Calculated properties

compound, case, method, remark, net Nb growth per cycle (100 °C) [atoms/nm²], net Si growth per cycle (100 °C) [atoms/nm²]
"thermal ALD of NbSi2 on Si-terminated NbSi2(10-12) from NbH3Cp2, then Si3H8", "doses: 10 Pa for 2 s then 100 Pa for 10 s, with 5 s purges", a mean-field microkinetic model on optB88-vdW//rev-vdW-DF2 (worse than guessing on published processes), "this model missed its lab check; the model has no sink for the precursor's carbon, so any that stays limits growth; saturation is unsure, as dense layers rebuild the surface; no growth of NbSi2; that may be false, as this functional puts deposition too far uphill", 0.00, 0.00